First-principles data

crystal; system; theory; result
gaseous MgEt2⁺; doublet, cation of: diethylmagnesium; ωB97X-D3(BJ); "Hirshfeld charge on Mg 0.75 e; least positive Hirshfeld charge on one ethyl ligand 0.03 e; most positive Hirshfeld charge on one ethyl ligand 0.22 e; Hirshfeld spin population on the Mg atom -0.01; lowest Hirshfeld spin population on one ethyl ligand 0.36; highest Hirshfeld spin population on one ethyl ligand 0.65"
gaseous MgCl(NHMe)⁻; doublet, anion of: chloro(methylamido)magnesium; ωB97X-D3(BJ); "Hirshfeld charge on Mg 0.01 e; Hirshfeld charge on Cl -0.50 e; Hirshfeld charge on the methylamido ligand -0.50 e; Hirshfeld spin population on the Mg atom 0.89; Hirshfeld spin population on the Cl atom 0.05; Hirshfeld spin population on the methylamido ligand 0.07"
gaseous Mg(tBu)Cl; name: (tert-butyl)chloromagnesium; ωB97X-D3(BJ); "Hirshfeld charge on Mg 0.65 e; Hirshfeld (stockholder) charge of the tertiary butyl group -0.27 e; Hirshfeld charge on Cl -0.39 e"
gaseous MgHCl; name: chlorohydridomagnesium; ωB97X-D3(BJ); "Hirshfeld charge on Mg 0.61 e; Hirshfeld charge on H -0.23 e; Hirshfeld charge on Cl -0.38 e"
gaseous MgCl(NHMe); name: chloro(methylamido)magnesium; ωB97X-D3(BJ); "Hirshfeld charge on Mg 0.71 e; Hirshfeld charge on Cl -0.37 e; Hirshfeld charge on the methylamido ligand -0.34 e"
gaseous MgBr2; name: magnesium dibromide; ωB97X-D3(BJ); "Hirshfeld charge on Mg 0.65 e; charge on each bromine atom by Hirshfeld partitioning -0.32 e"
gaseous MgMeCl; name: chloro(methyl)magnesium; ωB97X-D3(BJ); "Hirshfeld charge on Mg 0.67 e; sum of Hirshfeld atomic charges over the CH3 ligand -0.29 e; Hirshfeld charge on Cl -0.38 e"
gaseous MgClBr; name: bromochloromagnesium; ωB97X-D3(BJ); "Hirshfeld charge on Mg 0.68 e; Hirshfeld charge on Cl -0.35 e; Hirshfeld charge on Br -0.32 e"